DFT results

HSE gives a substitutional nickel impurity at the silicon site in CaIrAl₄Si₂ in No. 123 (1 in every 8 substituted) a substitution energy of -0.49 eV.

PET-OMAD-S (machine-learned potential) gives a substitutional lanthanum impurity at the calcium site in CaPdCuZn in No. 160 (1 in every 8 substituted) a substitution energy of -0.23 eV.

r²SCAN predicts that Ge substituting for Al in Pb2AlTaO6 in R-3 (1 in 4) has a substitution energy of 6.17 eV.

HSE predicts that Ag substituting for Ru (14-fold site) in NbRu2RhAl2 in P4mm (1 in 8) has a substitution energy of 2.48 eV.

r²SCAN predicts that Zr substituting for Hf in Hf2Ge in I4/mcm (1 in 16) has a substitution energy of -0.13 eV.

AM05 gives a substitutional phosphorus impurity at the carbon site in MgTi₂C in No. 160 (1 in every 7 substituted) (remark: doubtful: it includes the strain energy of another functional's geometry) a substitution energy of 0.32 eV.

PET-OMat-S (machine-learned potential) gives a substitutional arsenic impurity at the magnesium site in Mg₂SiO₄ (dimagnesium silicate) in No. 141 (1 in every 8 substituted) a substitution energy of 6.63 eV.

HSE predicts that a substitutional carbon impurity at the oxygen site (next to 2 V) in cubic hafnium vanadate in No. 205 (1 in every 28 substituted) has a substitution energy of 7.57 eV.

SevenNet-0 (machine-learned potential) gives Y substituting for Ta in Ta in Im-3m (1 in 32) a substitution energy of 1.76 eV.

GGA-PBEsol gives Zr substituting for V in Ta2VMoC2 in P3m1 (1 in 4) a substitution energy of 0.08 eV.

PET-OMat-S (machine-learned potential) gives Ga substituting for Hg (site 3 of 4) in MgHg4Te5 in Cm (1 in 12) a substitution energy of -0.24 eV.

AM05 predicts that a substitutional bromine impurity at the tellurium site in Hf₅Te₄ in No. 87 (1 in every 12 substituted) (remark: doubtful: it includes the strain energy of another functional's geometry) has a substitution energy of 0.84 eV.